{"compound": "Mn3Pt4Ni4", "space_group": "Immm", "system": "-0.75% biaxial strain in the (001) plane", "method": "r2SCAN meta-GGA", "remark": "not the ground state", "density of states within about 0.4 eV of the Fermi level [states/eV per atom]": 0.828, "spin polarisation near the Fermi level [%]": -17.98, "largest spin moment on one atom [μB]": 3.780}
{"compound": "ordered Cd2SnS1.5Te1.5", "space_group": "P3m1, No. 156", "system": "using the Pb4Sn2S3Te3 cell parameters", "method": "DFT (PBEsol)", "density of states within about 0.4 eV of the Fermi level [states/eV per atom]": 0.119}
{"compound": "Ni5CuSb2", "space_group": "R3m, No. 160", "system": "ordered, space group R3m, 75% unlike pairs", "method": "optPBE-vdW", "density of states within about 0.4 eV of the Fermi level [states/eV per atom]": 0.684}
{"compound": "Sb2As2Te3", "space_group": "Pm, No. 6", "system": "P = 6 GPa", "method": "rev-vdW-DF2", "remark": "doubtful", "density of states within about 0.4 eV of the Fermi level [states/eV per atom]": 0.228}